Task: estimate the harmonic transition-state theory on optB88-vdW//rev-vdW-DF2 result for the conversion of adsorbed Al(C₂H₅)₃Cl and adsorbed Rh(CO)₂ into adsorbed Al(C₂H₅)₂Cl and adsorbed Rh(C₂H₅)(CO)₂ on Al/Rh-terminated RhAl(110) (remark: the same calculation in rev-vdW-DF2 missed its lab check on barriers; only an estimate, as no saddle converged).
Answer: 200 °C forward rate constant per site at unit coverages, log10(k/s⁻¹) 7.1, 300 °C forward rate constant per site at unit coverages, log10(k/s⁻¹) 8.1, 400 °C forward rate constant per site at unit coverages, log10(k/s⁻¹) 8.8 and log10 of the reverse rate constant in s⁻¹ at 300 °C, per site at unit coverages 4.9

Task: estimate the r2SCAN+rVV10//rev-vdW-DF2 result for the reaction (MeCp)* + O* → cyclo[C(CH2)CHCHCHCH]* + OH* on Rh(211) (remark: the same calculation in rev-vdW-DF2 missed its lab check; the slab's lower magnetic state isn't used).
Answer: E_act vs. separately adsorbed reactants 1.02 eV

Q: What does r2SCAN with HSE06 band edges give for Sb(Te) in α-tellurium dioxide (optimal growth conditions for doping, Sb at -1.32 eV and Te at 0 eV on a chemical-potential scale where the pure elements are 0) (remark: not checked against measurements)?
A: The formation energy E_f of the defect with charge +1 for a Fermi level at the top of the valence band is 0.25 eV, the formation energy E_f of the defect with charge -1 for a Fermi level at the top of the valence band is 2.70 eV and the formation energy for EF in the middle of the band gap is 0.62 eV.

Q: What does RPBE//rev-vdW-DF2 give for AlCl2F adsorbed on Al-terminated Al3Ti(110) (remark: the same calculation in rev-vdW-DF2 missed its lab check)?
A: The binding energy to the surface (negative if bound) is -1.37 eV and the ΔE_form (ref. Al(s), HCl(g), HF(g), H₂(g)) is -4.48 eV.

Q: What does DFT (r2SCAN) give for interstitial H (charge -1; with two electrons trapped on metals) in amorphous In-Ga-O with In:Ga = 1:1 (remark: not checked against measurements; a learned potential made the glass; without the cell's charged background, about 0.2 eV higher per unit of positive charge; with the core hole its sign may differ; some sites may ionize in a larger cell; some sites aren't minima in HSE06; most sites include a lasting rearrangement of the glass; most sites are probably less stable than at charge +1)?
A: The initial-state O 1s core-electron binding energy shift (ΔCEBE) from the same atoms in the defect-free host, averaged over non-hydroxyl O within 4 Å of the defect, mean of 16 sites sampled is -0.09 eV, the initial-state O 1s BE shift (avg. over non-OH O within 4 Å of the defect vs. same atoms without it, min. of 16 sites) is -0.29 eV and the highest of 16 per-site averages of the initial-state O 1s XPS binding energy shift for non-hydroxyl oxygen within 4 Å of the defect, with respect to the same atoms in its absence is 0.04 eV.

Q: What does LAK on r2SCAN geometries give for a Ga atom (bonded to 5 O; 2.49 Å from the defect) at interstitial H (charge +1; as a hydroxyl; nearest metals Ga at 2.4 Å, Ga at 2.5 Å, Ga at 2.6 Å, Ga at 2.7 Å and Ga at 3.2 Å) in amorphous-phase Ga₂O₃ (remark: such values missed their lab check; a learned potential made the glass; the sign means little, as η is near 1)?
A: The ⁷¹Ga C_Q is -16.3 MHz.

Q: What does ωB97M-V//PBE0-D3(BJ) give for the gas-phase reaction Hf(CH2SiMe3)(NMe2)3 → Hf(NMe2)3 + CH2SiMe3 (remark: not checked against measurements)?
A: The DH_298 (bond dissociation enthalpy) is 354.6 kJ mol⁻¹, the ΔG_rxn at 298 K and 1 bar is 293 kJ mol⁻¹, the ΔG_rxn at 500 K and 1 bar is 249 kJ mol⁻¹ and the ΔG_rxn at 700 K and 1 bar is 205 kJ mol⁻¹.

Q: What does ωB97M-V//ωB97X-D3(BJ) give for the unimolecular decomposition SnFI₃⁻ → I⁻ + SnFI₂ in vacuum (remark: not checked against measurements)?
A: The reaction energy for dissociation at 0 K is 2.06 eV.

Task: estimate the RPBE//rev-vdW-DF2 result for hafnium tribromide [P6₃/mcm] (remark: not checked against measurements; has imaginary modes; open d shells are described poorly without a U).
Answer: harmonic formation free energy at 200 °C relative to solid Hf and gaseous Br₂ at 1 bar -0.983 eV/atom, harmonic formation free energy at 300 °C relative to solid Hf and gaseous Br₂ at 1 bar -0.925 eV/atom and harmonic formation free energy at 400 °C relative to solid Hf and gaseous Br₂ at 1 bar -0.868 eV/atom

Q: What does RPBE//r2SCAN+rVV10 give for the etch step (*O)3Si(OH) + COF2(g) → (*O)3SiF + COF(OH)(g) (COF2 replacing OH) on amorphous SiO₂ with an OH coverage of 4.1 nm⁻² (at one SiO₄ unit with initial-state Si–O distances of 1.59, 1.61, 1.64 and 1.65 Å, lateral cell area 1.45 nm²) (remark: not checked against measurements; one patch of a glass that a learned potential made; one site of one small amorphous model; the surface is metastable, as it has a lower form)?
A: The binding energy of the reactant on the surface before reaction (negative if bound) is -0.04 eV, the net reaction energy including product desorption, relative to the separated reactants is -0.73 eV, the energy of reaction from the isolated reactants to the adsorbed products, without desorption is -0.73 eV and the desorption energy (E_des) of the gas-phase product is 0.00 eV.

Q: What does rev-vdW-DF2 give for dicobalt hexacarbonyl tert-butylacetylene adsorbed on bare NiSi(010), in the setting Pnma, whose b is the shortest axis (molecular adsorption, coverage 0.44 nm⁻²) (remark: partly dissociated, with a bond stretched by over 18%; the thin slab distorts; the surface is metastable, as it has a lower form; a bond of the surface opens)?
A: The d_min(C_ads-Ni_surf) is 1.87 angstrom.

Q: What does r2SCAN+rVV10 give for a C atom (bonded to H, 2 C and Co, and to 2 Mo of the surface) of intact adsorbed CoCp2 on pristine Mo(110) (surface concentration Γ = 0.89 nm⁻²) (remark: partly dissociated, with a bond stretched by over 18%)?
A: The bond distance R(C–H) is 1.19 angstrom, the minimum C–C bond length is 1.47 angstrom, the d_max(C–C) is 1.50 angstrom, the bond distance R(C–Co) is 2.42 angstrom, the shortest adsorbate–surface C–Mo distance is 2.25 angstrom and the longest C–Mo bond length to the surface is 2.51 angstrom.

Q: What does detailed balance with unit sticking on r2SCAN+rVV10//rev-vdW-DF2 give for Ir(CH₂CHCH₂)(CO)₃ adsorbed on the Ir (111) facet (remark: the same calculation in rev-vdW-DF2 missed its lab check on binding energies; a bond is so stretched that an adsorbate may be little more than its pieces; a ligand is bound by another atom than usual; some starts fell apart, so it may be short-lived)?
A: The log10 of the thermal desorption rate constant k_des in s⁻¹ at 200 °C is -27.9, the log10 of the thermal desorption rate constant k_des in s⁻¹ at 300 °C is -19.6 and the log10 of the thermal desorption rate constant k_des in s⁻¹ at 400 °C is -13.7.

Q: What does ωB97M-V/SMD//B3LYP-D4 with no outer waters give for [CeF₅]2- in aqueous media (trigonal bipyramidal, doublet)?
A: The E(HOMO) is -7.205 eV, the lowest unoccupied MO energy (orbital may be spatially diffuse) is 0.617 eV, the ΔG_solv (implicit solvent) is -829.6 kJ mol⁻¹ and the μ (center-of-mass origin) is 0.48 D.

Q: What does B2GP-PLYP-D3(BJ)//ωB97X-D3(BJ) give for the gas-phase dissociative ionization e⁻ + GaEtCl2 → GaCl2 + C2H5⁺ + 2 e⁻ (remark: not checked against measurements)?
A: The 0 K thermochemical threshold energy is 11.10 eV.

Q: What does PBEsol on HSE06 geometries give for a vacancy of C next to a vacancy of Si in 4H-SiC [P63mc] (4H polytype, charge -3, spin 1/2, on the hexagonal site of C and the quasi-cubic site of Si, about Cs symmetry, nucleus: Si with 4 C at 1.88 Å, 3.06 Å from the atom with the most spin, mean of 2 alike) (remark: the isotropic part lacks core polarization)?
A: The isotropic hyperfine constant a(²⁹Si) is -23.3 MHz and the anisotropic HF interaction constant b for ²⁹Si (defined by A∥ = a + 2b) is -1.97 MHz.